Computed values

We ran r²SCAN on orthorhombic ScHf₅Zn₆ (space group Immm, #71) (remark: metallic, and in good metals electrons carry most of the heat) and found that its bulk over shear modulus is 2.29, its longitudinal sound speed is 4.23 km/s, its transverse sound speed is 2.22 km/s, its mean sound speed is 2.49 km/s, its Debye temperature is 284 K and its minimum lattice thermal conductivity is 0.71 W/(m K).
When elpasolite-type (NH₄)₂NaInF₆ is calculated with r²SCAN, the bulk over shear modulus is 2.12, the longitudinal sound speed is 5.21 km/s, the transverse sound speed is 2.80 km/s, the mean sound speed is 3.13 km/s, the Debye temperature is 452 K and the minimum lattice thermal conductivity is 1.4 W/(m K).
When hexagonal Zr₂BiP (space group P6₃/mmc, #194) is calculated with r²SCAN (remark: metallic, and in good metals electrons carry most of the heat), the bulk over shear modulus is 1.68, the longitudinal sound speed is 5.04 km/s, the transverse sound speed is 2.90 km/s, the mean sound speed is 3.22 km/s, the Debye temperature is 342 K and the minimum lattice thermal conductivity is 0.77 W/(m K).
We ran r²SCAN on tetragonal Hf₃Cu₂ (space group I4/mmm, #139) (remark: metallic, and in good metals electrons carry most of the heat) and found that its bulk over shear modulus is 2.18, its longitudinal sound speed is 4.03 km/s, its transverse sound speed is 2.15 km/s, its mean sound speed is 2.40 km/s, its Debye temperature is 274 K and its minimum lattice thermal conductivity is 0.68 W/(m K).
We ran r²SCAN on YCu3(OH)6Cl3 (space group P-3m1) and found that its bulk over shear modulus is 2.28, its longitudinal sound speed is 5.34 km/s, its transverse sound speed is 2.81 km/s, its mean sound speed is 3.14 km/s, its Debye temperature is 412 K and its minimum lattice thermal conductivity is 1.2 W/(m K).
When Hg2SnGeAs4 (space group I-4) is calculated with r²SCAN+rVV10 (remark: metallic, and in good metals electrons carry most of the heat), the bulk over shear modulus is 2.21, the longitudinal sound speed is 3.74 km/s, the transverse sound speed is 1.99 km/s, the mean sound speed is 2.22 km/s, the Debye temperature is 222 K and the minimum lattice thermal conductivity is 0.48 W/(m K).
We ran r²SCAN on Sr5Sn3 (space group I4/mcm) (remark: metallic, and in good metals electrons carry most of the heat) and found that its bulk over shear modulus is 1.39, its longitudinal sound speed is 3.61 km/s, its transverse sound speed is 2.19 km/s, its mean sound speed is 2.42 km/s, its Debye temperature is 214 K and its minimum lattice thermal conductivity is 0.39 W/(m K).
When stannite Cu₂CdSiTe₄ (space group I-42m, #121) is calculated with r²SCAN+rVV10, the bulk over shear modulus is 2.39, the longitudinal sound speed is 3.88 km/s, the transverse sound speed is 2.01 km/s, the mean sound speed is 2.25 km/s, the Debye temperature is 222 K and the minimum lattice thermal conductivity is 0.48 W/(m K).
When trigonal GaSF (space group P3m1, #156) is calculated with r²SCAN+rVV10, the bulk over shear modulus is 1.85, the longitudinal sound speed is 4.39 km/s, the transverse sound speed is 2.46 km/s, the mean sound speed is 2.74 km/s, the Debye temperature is 305 K and the minimum lattice thermal conductivity is 0.73 W/(m K).
When tetragonal Ho₂CoIn₈ (space group P4/mmm, #123) is calculated with r²SCAN (remark: metallic, and in good metals electrons carry most of the heat), the bulk over shear modulus is 1.85, the longitudinal sound speed is 3.64 km/s, the transverse sound speed is 2.04 km/s, the mean sound speed is 2.27 km/s, the Debye temperature is 239 K and the minimum lattice thermal conductivity is 0.54 W/(m K).
When trigonal Ba₆Rh₂Pd (space group P-31m, #162) is calculated with r²SCAN, the bulk over shear modulus is 2.45, the longitudinal sound speed is 2.56 km/s, the transverse sound speed is 1.31 km/s, the mean sound speed is 1.47 km/s, the Debye temperature is 126 K and the minimum lattice thermal conductivity is 0.24 W/(m K).
When tetragonal MnNi₆Al (space group P4/mmm, #123) is calculated with r²SCAN (remark: metallic, and in good metals electrons carry most of the heat), the bulk over shear modulus is 1.98, the longitudinal sound speed is 6.30 km/s, the transverse sound speed is 3.46 km/s, the mean sound speed is 3.86 km/s, the Debye temperature is 515 K and the minimum lattice thermal conductivity is 1.5 W/(m K).
We ran r²SCAN on hexagonal Fe₄Ni₃ (space group P6/mmm, #191) (remark: metallic, and in good metals electrons carry most of the heat) and found that its bulk over shear modulus is 1.77, its longitudinal sound speed is 6.33 km/s, its transverse sound speed is 3.60 km/s, its mean sound speed is 4.00 km/s, its Debye temperature is 526 K and its minimum lattice thermal conductivity is 1.5 W/(m K).
We ran r²SCAN on orthorhombic BaCuO₂Br (space group Cmcm, #63) and found that its bulk over shear modulus is 2.28, its longitudinal sound speed is 3.91 km/s, its transverse sound speed is 2.06 km/s, its mean sound speed is 2.30 km/s, its Debye temperature is 245 K and its minimum lattice thermal conductivity is 0.57 W/(m K).
When CaRhIn (space group P-62m) is calculated with r²SCAN (remark: metallic, and in good metals electrons carry most of the heat), the bulk over shear modulus is 2.70, the longitudinal sound speed is 4.27 km/s, the transverse sound speed is 2.13 km/s, the mean sound speed is 2.39 km/s, the Debye temperature is 255 K and the minimum lattice thermal conductivity is 0.61 W/(m K).
We ran r²SCAN on Ba3Ag2Al4 (space group C2/m) (remark: metallic, and in good metals electrons carry most of the heat) and found that its bulk over shear modulus is 2.18, its longitudinal sound speed is 3.59 km/s, its transverse sound speed is 1.91 km/s, its mean sound speed is 2.14 km/s, its Debye temperature is 205 K and its minimum lattice thermal conductivity is 0.43 W/(m K).
We ran r²SCAN on monoclinic IrAu₂Sn₄ (space group C2/m, #12) (remark: metallic, and in good metals electrons carry most of the heat) and found that its bulk over shear modulus is 2.83, its longitudinal sound speed is 3.54 km/s, its transverse sound speed is 1.73 km/s, its mean sound speed is 1.95 km/s, its Debye temperature is 205 K and its minimum lattice thermal conductivity is 0.49 W/(m K).
When monoclinic TiPd₄Sn (space group C2/m, #12) is calculated with r²SCAN (remark: metallic, and in good metals electrons carry most of the heat), the bulk over shear modulus is 4.10, the longitudinal sound speed is 4.59 km/s, the transverse sound speed is 1.97 km/s, the mean sound speed is 2.22 km/s, the Debye temperature is 264 K and the minimum lattice thermal conductivity is 0.75 W/(m K).
When barberiite (NH₄BF₄) is calculated with r²SCAN+rVV10, the bulk over shear modulus is 2.45, the longitudinal sound speed is 4.34 km/s, the transverse sound speed is 2.23 km/s, the mean sound speed is 2.50 km/s, the Debye temperature is 366 K and the minimum lattice thermal conductivity is 1.2 W/(m K).
We ran r²SCAN+rVV10 on Bi4As2S3 (space group P-3m1) and found that its bulk over shear modulus is 1.55, its longitudinal sound speed is 3.28 km/s, its transverse sound speed is 1.93 km/s, its mean sound speed is 2.14 km/s, its Debye temperature is 214 K and its minimum lattice thermal conductivity is 0.45 W/(m K).
When cubic CsY(SeO₃)₂ (space group Pa-3, #205) is calculated with r²SCAN, the bulk over shear modulus is 1.28, the longitudinal sound speed is 4.08 km/s, the transverse sound speed is 2.52 km/s, the mean sound speed is 2.78 km/s, the Debye temperature is 320 K and the minimum lattice thermal conductivity is 0.76 W/(m K).
We ran r²SCAN+rVV10 on rhombohedral CoAl₂Se₄ (space group R-3m, #166) and found that its bulk over shear modulus is 1.85, its longitudinal sound speed is 3.85 km/s, its transverse sound speed is 2.16 km/s, its mean sound speed is 2.40 km/s, its Debye temperature is 252 K and its minimum lattice thermal conductivity is 0.56 W/(m K).
When Sr2PdPt3Si4 (space group P-4m2) is calculated with r²SCAN (remark: metallic, and in good metals electrons carry most of the heat), the bulk over shear modulus is 2.60, the longitudinal sound speed is 4.57 km/s, the transverse sound speed is 2.30 km/s, the mean sound speed is 2.58 km/s, the Debye temperature is 292 K and the minimum lattice thermal conductivity is 0.73 W/(m K).
When trigonal Ba₆RhPtAu (space group P-31c, #163) is calculated with r²SCAN (remark: metallic, and in good metals electrons carry most of the heat), the bulk over shear modulus is 2.21, the longitudinal sound speed is 2.44 km/s, the transverse sound speed is 1.30 km/s, the mean sound speed is 1.45 km/s, the Debye temperature is 122 K and the minimum lattice thermal conductivity is 0.22 W/(m K).